Simulation summary

Compound	System	Method	Remark	log10 of the net turnover frequency in s⁻¹ at 150 °C, neglecting competing reactions	log10 of the net turnover frequency in s⁻¹ at 250 °C, neglecting competing reactions	log10 of the net turnover frequency in s⁻¹ at 350 °C, neglecting competing reactions
OH-terminated amorphous SiO2 (4.1 OH nm⁻²)	reaction O-H* + Hf(MeCp)2Me(OMe) → O-Hf(MeCp)2(OMe)* + CH4 (Hf(MeCp)2Me(OMe) = methoxo(methyl)bis(methylcyclopentadienyl)hafnium) at a full inhibitor layer of butylphosphonic acid (bound by BuPO3H2 + OH* → PC4H10O3* + H2O; 3.4 per nm²), less one molecule per cell,, 10 Pa gas pressure, 1.45 nm² cell	transition-state theory on r²SCAN+rVV10	not checked against measurements; a spectator ligand has slipped on or left its metal; one patch of a glass that a learned potential made; the slab has a lower form; with estimated vibrations	-10.2	-9.0	-8.1